First-principles data

- C40 VSi2 (P6422), Ti substituting for V, 16.7% Ti: DFT-PBE near-Fermi-level density of states (DOS, window half-width ≈ 0.4 eV) 0.431 states/eV per atom
- HfZrCN (R3m), Bi substituting for Zr, 25% Bi: rev-vdW-DF2 near-Fermi-level density of states (DOS, window half-width ≈ 0.4 eV) 0.210 states/eV per atom
- PdNiGe (P4/nmm), Fe atom occupying a Pd lattice site, Fe doping level: 12.5%: DFT-PBE near-Fermi-level density of states (DOS, window half-width ≈ 0.4 eV) 0.318 states/eV per atom, spin polarization around the Fermi energy -30.02 %, total magnetic moment per cell 1.337 Bohr magnetons, maximum site-projected spin moment 1.929 Bohr magnetons
- Hf4Co7Ge6 (Im-3m): DFT-PBE near-Fermi-level density of states (DOS, window half-width ≈ 0.4 eV) 0.452 states/eV per atom
- NbVN2 (Pmm2), Sb atom occupying a Nb lattice site, Sb doping level: 25%: TPSS (remark: doubtful: the average over energy may be far from the value at the Fermi level itself, and can even change the other way) near-Fermi-level density of states (DOS, window half-width ≈ 0.4 eV) 0.226 states/eV per atom
- CsTeSeO6 (Imma), neutral Te vacancy, 36-atom cell: DFT-PBE (remark: doubtful) near-Fermi-level density of states (DOS, window half-width ≈ 0.4 eV) 0.333 states/eV per atom
- filled skutterudite LaFe4P12, neutral P vacancy, 34 atoms per supercell: DFT-PBEsol near-Fermi-level density of states (DOS, window half-width ≈ 0.4 eV) 0.247 states/eV per atom
- fluorite-type PtIn2: DFT-r2SCAN near-Fermi-level density of states (DOS, window half-width ≈ 0.4 eV) 0.404 states/eV per atom
- Na2Al2SiGe (P4mm), neutral Al vacancy, 24 atoms per supercell: DFT-PBE near-Fermi-level density of states (DOS, window half-width ≈ 0.4 eV) 0.241 states/eV per atom
- B2 RuAl (Pm-3m), neutral Ru vacancy, 32-atom cell: AM05 near-Fermi-level density of states (DOS, window half-width ≈ 0.4 eV) 0.716 states/eV per atom
- rock-salt TiN (Fm-3m), Nb substituting for Ti, 3.7% Nb: DFT (LDA) near-Fermi-level density of states (DOS, window half-width ≈ 0.4 eV) 0.412 states/eV per atom
- InSnO3Br (Pmmm), Ga atom occupying a Sn lattice site, substitution level 1/4: DFT-PBE near-Fermi-level density of states (DOS, window half-width ≈ 0.4 eV) 0.286 states/eV per atom
- C2As2Te (P-3m1): PBE+D3(BJ) near-Fermi-level density of states (DOS, window half-width ≈ 0.4 eV) 0.233 states/eV per atom
- SrNb3O6 (R3m), Ba atom occupying a Sr lattice site, substitution level 1/7: vdW-DF-C09 near-Fermi-level density of states (DOS, window half-width ≈ 0.4 eV) 0.430 states/eV per atom
- FeB-type TiSi (Pnma), V substituting for Ti, 12.5% V: DFT-PBE near-Fermi-level density of states (DOS, window half-width ≈ 0.4 eV) 0.468 states/eV per atom
- MoReS3Te (P3m1), neutral Te self-interstitial, 24 atoms per supercell: PBE+D3(BJ) near-Fermi-level density of states (DOS, window half-width ≈ 0.4 eV) 0.227 states/eV per atom